Simulation summary

crystal, system, method, remark, "calculated Hf d in-gap level position (majority spin, mean) relative to the valence band maximum [eV]", "calculated bottom of the Hf d level in the majority-spin channel within the bandgap, relative to the valence band maximum [eV]", "calculated E_top(Hf d, majority spin, in gap) − E_VBM [eV]", filling fraction of the majority-spin Hf d state in the bandgap [%], Hf site-projected fraction of the majority-channel Hf d-like gap level [%]
"Hf-substituted InP (F-43m, 3.12% Hf occupancy on the In site, 6.1×10²⁰ cm⁻³)", "periodic dopant array, charge state q = 0, cell fixed to the undoped r2SCAN+rVV10 lattice, no SOC", TASK on r2SCAN geometries, not checked against measurements, 1.93, 1.86, 2.03, 50, 58